Simulation summary

* amorphous InGaZnO4, Zn atom (neighbours O at 1.98, 1.98, 2.02 and 2.05 Å; nearest metal Ga at 2.98 Å; 2.67 Å from the defect) at an O vacancy (charge +2; the missing O was bonded to 1 In, 1 Ga and 1 Zn; nearest metals Ga at 2.3 Å, In at 2.5 Å, Zn at 2.7 Å, Ga at 2.7 Å and Ga at 3.2 Å): DFT-r2SCAN (remark: such values missed their lab check; a learned potential made the glass) ⁶⁷Zn quadrupole coupling constant (C_Q) 48.5 MHz, EFG asymmetry parameter η 0.15